Computed values

compound & symmetry & system & method & remark & result \\
\hline
4H-silicon carbide & - & Al–Mg defect pair (Al$_\text{Si}$–Mg$_\text{Si}$), 4H polytype, charge 0, spin 3/2, on the hexagonal site of Si and the quasi-cubic site of Si, about Cs symmetry, nucleus: C with 3 Si at 1.86 Å and 1 Mg at 2.13 Å, 3.42 Å from the atom with the most spin, mean of 2 alike & r2SCAN on HSE06 geometries & - & Voronoi spin population of the atom 0.400 electrons \\
gaseous Te(OiPr)2 & - & name: diisopropoxotellurium & binary-encounter-Bethe (BEB) theory on G0W0 levels//ωB97X-D3(BJ) & not checked against measurements & total electron-impact ionization cross section at 50 eV 25.0 Å²; total electron-impact ionization cross section at 70 eV 26.3 Å²; total electron-impact ionization cross section at 100 eV 25.5 Å²; total electron-impact ionization cross section at 200 eV 20.2 Å²; total electron-impact ionization cross section at 500 eV 11.8 Å²; total electron-impact ionization cross section at 1000 eV 7.13 Å² \\
clean (111) surface of Cu & - & reaction F* + SiF3* → SiF4 (ligand's removal by a reducing agent's fragment; following SiF4 → SiF3* + F*; the grafted Si is bonded to two Cu of the surface), 0.88 nm² supercell & r2SCAN+rVV10 & not checked against measurements; includes a rearrangement after desorption & ΔE$_{des}$ of the gaseous product -0.65 eV \\
baddeleyite (zirconium dioxide) & - & substitutional Mn on the Zr site, total magnetic moment 4 μB for q = -1 and 5 μB for q = -2 & r2SCAN + one-dimensional multiphonon theory with HSE06 coupling & from an extrapolated curve; such values missed their lab check badly, and real capture can be far faster & direct multiphonon electron capture cross-section at 300 K, charge state -1 5.2e-18 cm² \\
distorted cubic TaN(100) without adsorbates & - & O atom (bonded to N, and to Ta of the surface) of intact adsorbed NO, areal coverage of 0.65 per square nanometer & PBEsol ΔSCF on r2SCAN+rVV10 geometries & its lab check passed, but had no case like this; the thin slab distorts; the surface is metastable, as it has a lower form; the slab is probably too thin, so it may be 0.4 eV off; a bond of the surface opens & O 1s binding energy (referenced to the Fermi level, calibrated to one measured line) 532.00 eV \\
InGaZnO$_{4}$ (amorphous, low density, 5.24 g/cm³) & - & Ga atom (with a share of the trapped electrons; neighbours O at 1.85, 1.93 and 1.98 Å; nearest metal Ga at 2.55 Å; 1.46 Å from the defect) at an O vacancy (charge 0; the missing O was bonded to 2 Ga and 1 Zn; nearest metals Ga at 1.3 Å, Ga at 1.5 Å, Zn at 3.1 Å, Ga at 3.9 Å and In at 3.9 Å) & r2SCAN ΔSCF & not checked against measurements; a learned potential made the glass & Ga 2p core-level shift (CLS) from the mean Ga binding energy in the pristine film -0.52 eV \\
diamond (Fd-3m) with Ge on 0.781% of the C sites (1.4×10²¹ cm⁻³) & - & periodic array of neutral dopants, at the undoped r2SCAN lattice, no spin-orbit coupling & HSE06 on r2SCAN geometries & not checked against measurements & number of free charge carriers in the host bands per impurity atom 0.00; computed undoped band-gap energy E$_{g0}$ 5.295 eV; energy separation of filled and empty bands in the doped crystal at the calculated k-points 5.137 eV \\
Cl-adsorbed diamond(100) (θ = 19.8 Cl/nm², clean starting surface: 2×1, symmetric dimers) & - & 1.01 nm² supercell & r2SCAN+rVV10 & a rebuilt layer, which a real surface needn't reach; from a provisional projection; r2SCAN+rVV10's magnetism here may be an artefact & pre-modification mean ICOHP of the C-C back bonds that survive, at surface C that becomes bonded to 1 added Cl -11.30 eV; bond-averaged ICOHP for intact back bonds from surface C with 1 added Cl to neighboring C, after modification -10.86 eV \\
splitting of adsorbed SiIN(C(CH$_{3}$)(NCH$_{3}$))(CH$_{3}$) into surface-bound SiI and N,N'-dimethylacetamidinate fragments on the CoSi$_{2}$(110) face terminated by both cobalt and silicon & - & Me-amd: N,N'-dimethylacetamidinate & harmonic transition-state theory on rev-vdW-DF2 & this method missed its lab check on barriers & log10(k$_{f}$/s⁻¹) at 200 °C 9.7; log10(k$_{f}$/s⁻¹) at 300 °C 10.3; log10(k$_{f}$/s⁻¹) at 400 °C 10.7; log₁₀(k_−1/s⁻¹), reverse step, per site with θ = 1 for each reacting adsorbate, T = 300 °C 4.2 \\
SiH3SiH2SiH2 adsorbed on Co/Si-terminated CoSi(100) precovered with 1.9 (Cp) per nm² & - & 1.56 nm² cell & rev-vdW-DF2 & an adsorbate has partly split & smallest bond length between Si of the adsorbate and Co of the surface 2.25 Å; d$_{min}$(Si_ads-Si_surf) 2.44 Å; smallest bond length between H of the adsorbate and Co of the surface 1.51 Å; largest Si-H bond length inside the adsorbate 1.89 Å; d$_{max}$(Si-Si) within the adsorbate 2.69 Å \\
amorphous GaZnO_x (Ga/Zn = 2/1) & - & Zn atom (neighbours O at 1.91, 1.94, 1.98 and 2.15 Å; nearest metal Zn at 2.89 Å; 2.56 Å from the defect) at interstitial H (charge +1; as a hydroxyl; nearest metals Ga at 2.3 Å, Zn at 2.6 Å, Zn at 2.6 Å, Ga at 3.1 Å and Zn at 3.1 Å) & HSE06 on r2SCAN geometries & such values missed their lab check; a learned potential made the glass & C_Q (e²qQ/h) of ⁶⁷Zn 29.9 MHz; EFG asymmetry parameter η 0.31 \\
gaseous AlH2(tBu) & - & name: (tert-butyl)dihydridoaluminium & binary-encounter-Bethe (BEB) theory on G0W0 levels//ωB97X-D3(BJ) & not checked against measurements & total electron-impact ionization cross section at 70 eV 16.1 Å²; total electron-impact ionization cross section at 100 eV 15.3 Å²; total electron-impact ionization cross section at 200 eV 11.7 Å²; total electron-impact ionization cross section at 500 eV 6.67 Å²; total electron-impact ionization cross section at 1000 eV 4.00 Å² \\
h-BN & P63/mmc & N on B's site, at the measured lattice, charge -1, spin 1/2, about Cs symmetry, nucleus: B with 3 N at 1.42 to 1.45 Å, 5.25 Å from the atom with the most spin, mean of 2 alike & PBEsol on HSE06 geometries & a lower, rearranged state exists & a$_{iso}$(¹¹B) 1.31 MHz; dipolar hyperfine coupling T of ¹¹B (A∥ = a$_{iso}$ + 2T) 0.32 MHz; nuclear quadrupole coupling constant of ¹¹B 3.42 MHz; Voronoi spin population of the atom 0.004 electrons \\
the aqueous cleavage of the Si-C bond of SiF3-CH2OH (a cluster model of a low-k film, as made or after a plasma) by OH⁻ & - & 3 further explicit waters, etchant at 1 mol/L, associative path & DLPNO-CCSD(T)/CBS//B3LYP-D4 plus ωB97M-V/SMD solvation & this method missed its lab check & effective activation Gibbs energy at 25 °C (maximum rise above the lowest preceding minimum, reactants included) 148.0 kJ/mol; log10 of the reaction rate per bond in 1/s from the Eyring equation at 25 °C with 1 M etchant -13.1 \\
gaseous Ni(CO)(CNMe) & - & name: carbonyl(methyl isocyanide)nickel & binary-encounter-Bethe (BEB) theory on G0W0 levels//ωB97X-D3(BJ) & not checked against measurements & k$_{ion}$ (Maxwellian electrons, k$_{BT}$ = 2 eV) 1.4e-15 m³/s; k$_{ion}$ (Maxwellian electrons, k$_{BT}$ = 3 eV) 6.4e-15 m³/s; k$_{ion}$ (Maxwellian electrons, k$_{BT}$ = 5 eV) 2.7e-14 m³/s; k$_{ion}$ (Maxwellian electrons, k$_{BT}$ = 10 eV) 1.1e-13 m³/s \\
Al_n cluster (n = 3) on silylated α-cristobalite SiO$_{2}$(101) (OSiMe3 coverage 2.4 nm⁻², OH coverage 2.4 nm⁻²) & - & lowest-energy geometry found, no chemical reaction with the support & r2SCAN+rVV10 & this method missed its lab check; may include a change of the surface itself; an atom lies within the surface; rests on an intact structure that is metastable against reacting with the surface & ΔE per atom relative to bulk metal 2.12 eV; E$_{bind}$ per atom, free-atom reference (positive = stable) 1.62 eV \\
amorphous In-Ga oxide (In:Ga = 1:2) & - & H atom (neighbours Ga at 1.54 Å (which has 3 O); nearest O at 2.56 and 2.58 Å) at interstitial H (charge -1; as H on metal; nearest metals Ga at 1.5 Å, Ga at 2.5 Å, Ga at 3.0 Å, Ga at 3.1 Å and Ga at 3.3 Å) & DFT-r2SCAN & such values missed their lab check, which had only other elements; a learned potential made the glass; usually not the lowest form at this charge & ²H quadrupole coupling C_Q (eQV_zz/h) 0.082 MHz; EFG asymmetry parameter η 0.04 \\
exchange reaction MoO$_{2}$Cl$_{2}$(g) + Ga(CH$_{3}$)$_{3}$(g) → MoO$_{2}$(CH$_{3}$)Cl(g) + Ga(CH$_{3}$)$_{2}$Cl(g) & - & - & ωB97X-D3(BJ) & - & entropy of reaction at 298 K and 1 bar 8.5 J/(mol K); ΔZPE_rxn 1.2 kJ/mol \\
iridium dioxide (IrO$_{2}$) & P4$_{2}$/mnm, No. 136 & one S atom captured by the O monovacancy, S neighboring 3 Ir and 1 O, vacancy creation included, reference states: S$_{2}$(g) for added S, elemental oxygen for removed O & r2SCAN+rVV10 on rescaled r2SCAN geometries & not checked against measurements & solution energy E$_{sol}$ excluding zero-point energy 1.78 eV; impurity solution energy after r2SCAN zero-point correction 1.85 eV \\
monoclinic hafnia & P2$_{1}$/c, No. 14 & Ti–vacancy defect pair (Ti$_\text{Hf}$–Vac$_\text{O}$), lowest-energy configuration for each charge state & DD-r2SCAN & the supercell may bias an open shell's anisotropy; not checked against measurements & algebraically smallest eigenvalue of P$_{ij}$, the elastic dipole tensor, in the 0 charge state (positive if the crystal expands) -7.7 eV; median of the three elastic dipole tensor eigenvalues for the defect with charge 0 (positive when the crystal tends to expand) -4.1 eV; elastic dipole tensor, max. principal value (q = 0, > 0 for expansion) -2.7 eV \\
hydrogen-terminated silicon (111) with one Si-H bond per top-layer atom & - & etch step (*Si)SiH2F + H(g) → *Si• + SiH3F(g) (H• breaking the last Si-Si back bond), cell area 1.15 nm² & RPBE//r2SCAN+rVV10 & r2SCAN+rVV10 missed its lab check on barriers; no saddle was found; semilocal DFT tends to lower or remove radicals' barriers & ΔE$_{overall}$ (maximum of later-state minus earlier-state energy, incl. desorption) 0.02 eV \\
fluorinated ($\bar{1}$11)-oriented slab of monoclinic ZrO$_{2}$ with 18.0 × 10¹⁴ fluorine atoms per cm² & - & reaction Zr* + F* + SiH4(g) → ZrH* + SiH3F(g) at a top Zr atom (originally bonded to 6 F; already out on the surface, 6.4 Å from its lattice site), with surface reconstruction, 1.33 nm² surface cell & ωB97M-V//r2SCAN+rVV10 & not checked against measurements; includes a rearrangement of the surface; the surface has many rebuilt forms, and lower ones may exist; the surface is metastable, as it has a lower form & ΔE of ligand uptake 0.93 eV \\
HF$_{2}$⁻ attack on the Si–N bond of Si(SiH$_{3}$)$_{3}$–NHSiH$_{3}$ (SiRN cluster model) in water & - & microsolvated by 3 extra waters, 1 mol/L etchant, associative route & PBE0-D3(BJ)/SMD//B3LYP-D4 & this method missed its lab check & Gibbs free energy of the reactant complex relative to the separated reactants at 25 °C 27.5 kJ/mol; relative Gibbs energy of TS1 (Si-F bond forming and H transfer, 25 °C, separated reactants taken as zero) 55.1 kJ/mol; Gibbs free energy of the intermediate (adduct) relative to the separated reactants at 25 °C 14.3 kJ/mol; Gibbs free energy of the product complex relative to the separated reactants at 25 °C 2.9 kJ/mol \\
tantalum metal (Ta) & Im$\bar{3}$m, No. 229 & substitutional Cu (Ta site) at the mixed-character 1/2⟨111⟩ dislocation with 71° between line and Burgers vector, b = 1/2⟨111⟩, line direction ⟨111⟩, slip plane (110), defect spacing of 8.5 Å along the line & r2SCAN on PBEsol geometries & this method missed its lab check & defect–dislocation interaction energy, with attraction counted as positive 0.90 eV \\